Calculated properties

At the r²SCAN+rVV10 with HSE06 band edges level, PdTe2 (0001) on a MgBe2N2 (10-11) substrate (remark: this method failed a lab check: a barrier's change between two metals on one substrate) shows a Schottky barrier height for electrons of 4.75 eV and a Schottky barrier height for holes of 0.681 eV.
At the r²SCAN+rVV10 with HSE06 band edges level, the Cr (110)/LaOBr (001) (matlockite type) interface shows a Schottky barrier height for electrons of 1.26 eV.